Simulation summary

Formula, Space group, Theory, Remark, Result, experiment
Ti4IrAu, "P4/mmm, no. 123", PET-OMat-S (machine-learned potential), -, isotropic shear modulus μ (Hill approximation) 60.45 GPa; E_Hill 159.2 GPa; elastic modulus C11 224.9 GPa; elastic modulus C12 97.51 GPa; elastic modulus C13 128.4 GPa; elastic modulus C33 158.3 GPa, -
HfTi2GeC4, "P3m1, no. 156", DFT-PBEsol, -, isotropic shear modulus μ (Hill approximation) 55.65 GPa; E_Hill 149.9 GPa; elastic modulus C11 263.7 GPa; elastic modulus C12 131.7 GPa; elastic modulus C13 126.5 GPa, -
Ag2Al2S3Se, C2, MACE-MPA-0+D3(BJ) (machine-learned potential), -, isotropic shear modulus μ (Hill approximation) 13.76 GPa; E_Hill 38.46 GPa; VRH Poisson's ratio 0.397; longitudinal acoustic velocity (polycrystalline average) 4.354 km s⁻¹; polycrystalline shear wave velocity 1.799 km s⁻¹; Debye temperature Θ_D from the average sound velocity 217.2 K, -
NbPd6Ga, P4/mmm, MACE-MPA-0 (machine-learned potential), -, isotropic shear modulus μ (Hill approximation) 79.57 GPa; E_Hill 207.8 GPa; elastic modulus C11 261.2 GPa; elastic modulus C12 140.0 GPa; elastic modulus C13 140.9 GPa; elastic modulus C33 242.2 GPa, -
ScRu2GeP, "I4mm, no. 107", PET-MAD-S 1.6 (machine-learned potential), -, isotropic shear modulus μ (Hill approximation) 66.36 GPa; E_Hill 174.1 GPa; elastic modulus C11 255.8 GPa; elastic modulus C12 102.5 GPa; elastic modulus C13 103.9 GPa; elastic modulus C33 256.9 GPa, -
Na2TiTeO6, R-3, MACE-MPA-0 (machine-learned potential), -, isotropic shear modulus μ (Hill approximation) 38.19 GPa; E_Hill 104.9 GPa; elastic modulus C11 265.9 GPa; elastic modulus C12 83.39 GPa; elastic modulus C13 74.55 GPa; elastic modulus C33 245.7 GPa, -
ZnCu3O4, "Pmm2, no. 25", rVV10, doubtful, isotropic shear modulus μ (Hill approximation) 24.83 GPa; E_Hill 67.77 GPa; VRH Poisson's ratio 0.364, -
BaSr3ZnAu, Pmm2, MACE-MPA-0 (machine-learned potential), -, isotropic shear modulus μ (Hill approximation) 7.34 GPa; E_Hill 19.69 GPa; largest normal-mode wavenumber at the simulation cell's Brillouin-zone center 111.7 1/cm; VRH Poisson's ratio 0.340; longitudinal acoustic velocity (polycrystalline average) 2.583 km s⁻¹; polycrystalline shear wave velocity 1.271 km s⁻¹, -
cadmium aluminum oxide, "Pnma, no. 62", DFT-PBEsol, -, isotropic shear modulus μ (Hill approximation) 103.2 GPa; E_Hill 265.6 GPa; VRH Poisson's ratio 0.288; longitudinal acoustic velocity (polycrystalline average) 7.721 km s⁻¹; polycrystalline shear wave velocity 4.216 km s⁻¹, -
Ca2SiGeO6, "Fm-3m, no. 225", rigid-ion Morse (force field), -, isotropic shear modulus μ (Hill approximation) 114.9 GPa; E_Hill 294.5 GPa; largest normal-mode wavenumber at the simulation cell's Brillouin-zone center 999.9 1/cm; VRH Poisson's ratio 0.281; longitudinal acoustic velocity (polycrystalline average) 9.099 km s⁻¹; polycrystalline shear wave velocity 5.020 km s⁻¹, -
PdInO2, "R-3m, no. 166", SevenNet-0 (machine-learned potential), -, isotropic shear modulus μ (Hill approximation) 23.31 GPa; E_Hill 65.91 GPa; elastic modulus C11 149.1 GPa; elastic modulus C12 90.98 GPa; elastic modulus C13 114.4 GPa; elastic modulus C33 281.4 GPa, -
rock-salt rubidium hydride, -, PET-OMAD-S (machine-learned potential), -, isotropic shear modulus μ (Hill approximation) 9.05 GPa; E_Hill 22.69 GPa; elastic modulus C11 30.86 GPa; elastic modulus C12 7.51 GPa; elastic modulus C44 7.63 GPa; largest normal-mode wavenumber at the simulation cell's Brillouin-zone center 697.1 1/cm, -
Nb2W3C2N3, P3m1, PET-OMAD-S (machine-learned potential), -, isotropic shear modulus μ (Hill approximation) 189.5 GPa; E_Hill 478.1 GPa; elastic modulus C11 568.0 GPa; elastic modulus C12 199.3 GPa; elastic modulus C13 196.8 GPa; elastic modulus C33 694.4 GPa, -
RbAuS, "Cmcm, no. 63", DFT-PBEsol, -, isotropic shear modulus μ (Hill approximation) 7.26 GPa; E_Hill 18.81 GPa; VRH Poisson's ratio 0.296; longitudinal acoustic velocity (polycrystalline average) 2.055 km s⁻¹; polycrystalline shear wave velocity 1.107 km s⁻¹, -
H2InCl5, "P1, no. 1", PET-OMAD-S+D3(BJ) (machine-learned potential), -, isotropic shear modulus μ (Hill approximation) 4.94 GPa; E_Hill 12.02 GPa; VRH Poisson's ratio 0.216, -
magnesium orthogermanate, "I-42m, no. 121", DFT-PBEsol, -, isotropic shear modulus μ (Hill approximation) 28.24 GPa; E_Hill 75.93 GPa; elastic modulus C11 118.6 GPa; elastic modulus C12 73.20 GPa; elastic modulus C13 71.80 GPa, "Mg2GeO4 (spinel, Fd-3m): shear modulus 110 GPa (single crystal, 298 K)"
In2Si, "I4/mcm, no. 140", SevenNet-l3i5 (machine-learned potential), doubtful: it relaxed to a cell whose proportions differ from the given one's by over 8%, isotropic shear modulus μ (Hill approximation) 5.51 GPa; E_Hill 16.00 GPa; elastic modulus C11 62.10 GPa; elastic modulus C12 49.83 GPa; elastic modulus C13 51.23 GPa; elastic modulus C33 56.05 GPa, -
Zr2GaSb3, "P-4m2, no. 115", PET-MAD-S 1.6 (machine-learned potential), -, isotropic shear modulus μ (Hill approximation) 51.28 GPa; E_Hill 127.7 GPa; elastic modulus C11 126.5 GPa; elastic modulus C12 54.64 GPa; elastic modulus C13 58.08 GPa; elastic modulus C33 162.8 GPa, -
InGaAl3Sb5, "R3m, no. 160", PET-MAD-S 1.6 (machine-learned potential), -, isotropic shear modulus μ (Hill approximation) 25.08 GPa; E_Hill 64.14 GPa; elastic modulus C11 86.35 GPa; elastic modulus C12 31.33 GPa; elastic modulus C13 26.11 GPa; elastic modulus C33 94.89 GPa, -
Mg3PI3, "Pm, no. 6", DFT-PBEsol, -, isotropic shear modulus μ (Hill approximation) 8.29 GPa; E_Hill 21.74 GPa; VRH Poisson's ratio 0.311; longitudinal acoustic velocity (polycrystalline average) 2.981 km s⁻¹; polycrystalline shear wave velocity 1.562 km s⁻¹, -
LiNaNb2O6, "Pmm2, no. 25", DFT-PBEsol, -, isotropic shear modulus μ (Hill approximation) 65.41 GPa; E_Hill 168.1 GPa; VRH Poisson's ratio 0.285; longitudinal acoustic velocity (polycrystalline average) 7.230 km s⁻¹; polycrystalline shear wave velocity 3.963 km s⁻¹, -
CsYSe2, "R3m, no. 160", PET-OMat-S (machine-learned potential), -, isotropic shear modulus μ (Hill approximation) 18.85 GPa; E_Hill 47.67 GPa; elastic modulus C11 59.84 GPa; elastic modulus C12 21.09 GPa; elastic modulus C13 18.09 GPa; elastic modulus C33 69.17 GPa, -
Ta2NbIn, "P4/mmm, no. 123", MACE-MPA-0 (machine-learned potential), -, isotropic shear modulus μ (Hill approximation) 58.57 GPa; E_Hill 156.8 GPa; elastic modulus C11 207.6 GPa; elastic modulus C12 133.6 GPa; elastic modulus C13 134.9 GPa; elastic modulus C33 239.4 GPa, -
LiYSn2, "I4/mmm, no. 139", PET-OMat-S (machine-learned potential), -, isotropic shear modulus μ (Hill approximation) 17.52 GPa; E_Hill 47.04 GPa; elastic modulus C11 71.23 GPa; elastic modulus C12 32.81 GPa; elastic modulus C13 36.37 GPa; elastic modulus C33 101.5 GPa, -